Computed values

MgMnFeF6 (space group C2/m) by r2SCAN+U => formation enthalpy -3.1 eV atom⁻¹
Tl8Rb2S5 (space group I422) by r2SCAN+rVV10 => bulk modulus 22 GPa
Cs2AgTcCl6 (space group Fm-3m) by r2SCAN+rVV10 => formation enthalpy -1.5 eV atom⁻¹
MnRbCl4 (space group P-1) by r2SCAN+U+rVV10 => largest atom-resolved magnetic moment 3.77 μ_B, volume magnetization μ_0M 0.29 T, ferromagnetic stabilization energy relative to the lowest competing magnetic order 2 meV per magnetic atom
La2MgSiS6 (space group P21/c) by DFT-PBE => V/N 21 Å³/atom
Zn2BaGeAs (space group I4mm) by r2SCAN+rVV10 => formation enthalpy -0.6 eV atom⁻¹
GdCu2Si2 (space group I4/mmm) by DFT-PBE => net spin moment 0.0 Bohr magnetons per atom
WTaC (space group P3m1) by DFT-PBE => ρ 15.73 g/cm^3, formation energy ΔE_cp relative to the most competing phases 72 meV/atom, E_coh 8.46 eV atom⁻¹, density of states at the Fermi level 0.34 per eV per atom
RuLaGe (space group P4/nmm) by DFT-PBE => calculated energy gap 0.0 eV
WTiEu2O6 (space group Fm-3m) by DFT-r2SCAN => bulk modulus 199 GPa
InPS4 (space group I-4) by DFT-r2SCAN => net spin moment 0.0 Bohr magnetons per atom
Ag3NaO2 (space group Ibam) by r2SCAN+rVV10 => bulk modulus 75 GPa